Calculations on AlP (P4_2/mnm) (+1.5% biaxial strain in the (100) plane) with PBEsol yield a volume of 21.6 Å³/atom.